DFT results

At the r2SCAN+rVV10 level, the reaction Si-H* + HfCpCl3 → Si-HfCl3* + CpH (HfCpCl3 = trichloro(cyclopentadienyl)hafnium) on Si(100)-(2×1), with one H on each dimer atom (1.18 nm² cell) (remark: this method missed its lab check on barriers; the saddle may be that of another motion) shows an activation barrier (from the adsorbed state) of 2.01 eV and a transition-state energy (relative to the separated reactants) of 1.54 eV.